Simulation summary

pair of neutral Ru and Cs atoms in vacuum, lowest electronic state found, relative to the separate atoms | scalar-relativistic Hartree-Fock (remark: not checked against measurements) | two-body interaction energy at 0.8 Å separation: 681.2 eV | two-body interaction energy at 0.9 Å separation: 436.1 eV | two-body interaction energy at 1 Å separation: 284.1 eV | two-body interaction energy at 1.1 Å separation: 183.9 eV | two-body interaction energy at 1.2 Å separation: 120.3 eV | two-body interaction energy at 1.3 Å separation: 79.63 eV
pair of neutral Ru and Sn atoms in vacuum, lowest electronic state found, relative to the separate atoms | scalar-relativistic Hartree-Fock (remark: not checked against measurements) | two-body interaction energy at 0.8 Å separation: 613.5 eV | two-body interaction energy at 0.9 Å separation: 383.5 eV | two-body interaction energy at 1 Å separation: 249.4 eV | two-body interaction energy at 1.1 Å separation: 165.2 eV | two-body interaction energy at 1.2 Å separation: 110.1 eV | two-body interaction energy at 1.3 Å separation: 73.74 eV
an isolated pair of neutral V and Ge atoms, lowest electronic state found, relative to the separate atoms | scalar-relativistic r2SCAN (remark: not checked against measurements) | two-body interaction energy at 0.25 Å separation: 7938.0 eV | two-body interaction energy at 0.3 Å separation: 5151.7 eV | two-body interaction energy at 0.35 Å separation: 3538.5 eV | two-body interaction energy at 0.4 Å separation: 2507.6 eV | two-body interaction energy at 0.45 Å separation: 1739.4 eV | two-body interaction energy at 0.5 Å separation: 1232.2 eV
pair of neutral Na and As atoms in vacuum, lowest electronic state found, relative to the separate atoms | scalar-relativistic MP2 (remark: not checked against measurements) | two-body interaction energy at 1.8 Å separation: 3.296 eV | two-body interaction energy at 2 Å separation: 1.203 eV | two-body interaction energy at 2.2 Å separation: -0.111 eV | two-body interaction energy at 2.4 Å separation: -0.739 eV
pair of neutral As and Zr atoms in vacuum, lowest electronic state found, relative to the separate atoms | scalar-relativistic PBE0 (remark: not checked against measurements) | two-body interaction energy at 2.2 Å separation: -3.255 eV
an isolated pair of neutral O and In atoms, lowest electronic state found, relative to the separate atoms | scalar-relativistic MP2 (remark: not checked against measurements) | two-body interaction energy at 1.1 Å separation: 35.67 eV | two-body interaction energy at 1.2 Å separation: 20.04 eV | two-body interaction energy at 1.3 Å separation: 10.01 eV | two-body interaction energy at 1.4 Å separation: 3.768 eV | two-body interaction energy at 1.5 Å separation: 0.109 eV | two-body interaction energy at 1.6 Å separation: -1.738 eV
pair of neutral Ne and Tl atoms in vacuum, lowest electronic state found, relative to the separate atoms | scalar-relativistic CCSD(T) (remark: not checked against measurements) | two-body interaction energy at 0.6 Å separation: 701.1 eV | two-body interaction energy at 0.7 Å separation: 413.9 eV | two-body interaction energy at 0.8 Å separation: 255.6 eV
pair of neutral Sc and Ti atoms in vacuum, lowest electronic state found, relative to the separate atoms | scalar-relativistic PBE0 (remark: not checked against measurements) | two-body interaction energy at 1.1 Å separation: 45.27 eV | two-body interaction energy at 1.2 Å separation: 28.53 eV | two-body interaction energy at 1.3 Å separation: 17.38 eV | two-body interaction energy at 1.4 Å separation: 10.11 eV | two-body interaction energy at 1.5 Å separation: 5.505 eV | two-body interaction energy at 1.6 Å separation: 2.719 eV
pair of neutral Ne and Sc atoms in vacuum, lowest electronic state found, relative to the separate atoms | scalar-relativistic PBE0 (remark: not checked against measurements) | two-body interaction energy at 1.5 Å separation: 5.620 eV | two-body interaction energy at 1.6 Å separation: 3.603 eV | two-body interaction energy at 1.8 Å separation: 1.562 eV | two-body interaction energy at 2 Å separation: 0.789 eV | two-body interaction energy at 2.2 Å separation: 0.474 eV | two-body interaction energy at 2.4 Å separation: 0.303 eV
pair of neutral Ni and Se atoms in vacuum, lowest electronic state found, relative to the separate atoms | scalar-relativistic PBE0 (remark: not checked against measurements) | two-body interaction energy at 1.2 Å separation: 34.83 eV | two-body interaction energy at 1.3 Å separation: 20.27 eV | two-body interaction energy at 1.4 Å separation: 11.11 eV | two-body interaction energy at 1.5 Å separation: 5.292 eV | two-body interaction energy at 1.6 Å separation: 1.628 eV | two-body interaction energy at 1.8 Å separation: -1.946 eV
pair of neutral Al and W atoms in vacuum, lowest electronic state found, relative to the separate atoms | scalar-relativistic r2SCAN (remark: not checked against measurements) | two-body interaction energy at 0.6 Å separation: 755.4 eV | two-body interaction energy at 0.7 Å separation: 443.4 eV | two-body interaction energy at 0.8 Å separation: 276.7 eV
pair of neutral Sc and Ru atoms in vacuum, lowest electronic state found, relative to the separate atoms | scalar-relativistic LDA (remark: not checked against measurements) | two-body interaction energy at 0.25 Å separation: 9575.7 eV | two-body interaction energy at 0.3 Å separation: 6378.6 eV | two-body interaction energy at 0.35 Å separation: 4294.5 eV | two-body interaction energy at 0.4 Å separation: 2983.4 eV | two-body interaction energy at 0.45 Å separation: 2144.0 eV | two-body interaction energy at 0.5 Å separation: 1576.8 eV
pair of neutral Ga and Y atoms in vacuum, lowest electronic state found, relative to the separate atoms | scalar-relativistic ωB97M-V (remark: not checked against measurements) | two-body interaction energy at 0.3 Å separation: 7800.1 eV | two-body interaction energy at 0.35 Å separation: 5245.8 eV | two-body interaction energy at 0.4 Å separation: 3657.4 eV | two-body interaction energy at 0.45 Å separation: 2603.9 eV | two-body interaction energy at 0.5 Å separation: 1912.3 eV | two-body interaction energy at 0.6 Å separation: 1065.5 eV
an isolated pair of neutral Ne and As atoms, lowest electronic state found, relative to the separate atoms | scalar-relativistic MP2 (remark: not checked against measurements) | two-body interaction energy at 1.6 Å separation: 5.267 eV | two-body interaction energy at 1.8 Å separation: 3.426 eV | two-body interaction energy at 2 Å separation: 1.915 eV | two-body interaction energy at 2.2 Å separation: 1.034 eV | two-body interaction energy at 2.4 Å separation: 0.547 eV | two-body interaction energy at 2.6 Å separation: 0.282 eV
pair of neutral Sn and Cs atoms in vacuum, lowest electronic state found, relative to the separate atoms | scalar-relativistic MP2 (remark: not checked against measurements) | two-body interaction energy at 1.6 Å separation: 34.82 eV | two-body interaction energy at 1.8 Å separation: 17.51 eV | two-body interaction energy at 2 Å separation: 8.693 eV | two-body interaction energy at 2.2 Å separation: 4.189 eV | two-body interaction energy at 2.4 Å separation: 1.878 eV | two-body interaction energy at 2.6 Å separation: 0.494 eV
pair of neutral F and Mo atoms in vacuum, lowest electronic state found, relative to the separate atoms | scalar-relativistic MP2 (remark: not checked against measurements) | two-body interaction energy at 1.3 Å separation: 6.912 eV | two-body interaction energy at 1.4 Å separation: 2.213 eV | two-body interaction energy at 1.5 Å separation: -1.231 eV | two-body interaction energy at 1.6 Å separation: -3.253 eV
pair of neutral O and As atoms in vacuum, lowest electronic state found, relative to the separate atoms | scalar-relativistic CCSD(T) (remark: not checked against measurements) | two-body interaction energy at 0.15 Å separation: 8897.8 eV | two-body interaction energy at 0.2 Å separation: 5085.5 eV | two-body interaction energy at 0.25 Å separation: 3240.0 eV | two-body interaction energy at 0.3 Å separation: 2183.4 eV | two-body interaction energy at 0.35 Å separation: 1479.2 eV | two-body interaction energy at 0.4 Å separation: 1027.5 eV
pair of neutral Fe and Kr atoms in vacuum, lowest electronic state found, relative to the separate atoms | scalar-relativistic CCSD(T) (remark: not checked against measurements; less sure, as one determinant describes the pair poorly) | two-body interaction energy at 1.5 Å separation: 14.68 eV | two-body interaction energy at 2 Å separation: 2.560 eV | two-body interaction energy at 2.2 Å separation: 1.485 eV | two-body interaction energy at 2.4 Å separation: 0.951 eV
an isolated pair of neutral Cl and I atoms, lowest electronic state found, relative to the separate atoms | scalar-relativistic Hartree-Fock (remark: not checked against measurements) | two-body interaction energy at 2 Å separation: 0.510 eV | two-body interaction energy at 2.2 Å separation: -0.725 eV
an isolated pair of neutral He and Hf atoms, lowest electronic state found, relative to the separate atoms | scalar-relativistic LDA (remark: not checked against measurements; lacks spin-orbit coupling, which matters here) | two-body interaction energy at 3.25 Å separation: 0.006 eV
pair of neutral Mn and In atoms in vacuum, lowest electronic state found, relative to the separate atoms | scalar-relativistic PBE0 (remark: not checked against measurements) | two-body interaction energy at 0.3 Å separation: 7869.5 eV | two-body interaction energy at 0.35 Å separation: 5297.3 eV | two-body interaction energy at 0.4 Å separation: 3697.7 eV | two-body interaction energy at 0.45 Å separation: 2670.0 eV | two-body interaction energy at 0.5 Å separation: 1968.6 eV | two-body interaction energy at 0.6 Å separation: 1055.8 eV
pair of neutral Ni and Zr atoms in vacuum, lowest electronic state found, relative to the separate atoms | scalar-relativistic CCSD(T) (remark: not checked against measurements) | two-body interaction energy at 1.6 Å separation: 2.060 eV | two-body interaction energy at 1.8 Å separation: -1.377 eV
pair of neutral N and La atoms in vacuum, lowest electronic state found, relative to the separate atoms | scalar-relativistic ωB97M-V (remark: not checked against measurements) | two-body interaction energy at 0.2 Å separation: 7224.0 eV | two-body interaction energy at 0.25 Å separation: 4441.6 eV | two-body interaction energy at 0.3 Å separation: 2926.8 eV | two-body interaction energy at 0.35 Å separation: 2035.9 eV | two-body interaction energy at 0.4 Å separation: 1457.6 eV | two-body interaction energy at 0.45 Å separation: 1056.8 eV
pair of neutral Al and As atoms in vacuum, lowest electronic state found, relative to the separate atoms | scalar-relativistic PBE0 (remark: not checked against measurements) | two-body interaction energy at 1.1 Å separation: 45.74 eV | two-body interaction energy at 1.2 Å separation: 30.70 eV | two-body interaction energy at 1.3 Å separation: 20.39 eV | two-body interaction energy at 1.4 Å separation: 13.14 eV | two-body interaction energy at 1.5 Å separation: 8.024 eV | two-body interaction energy at 1.6 Å separation: 4.469 eV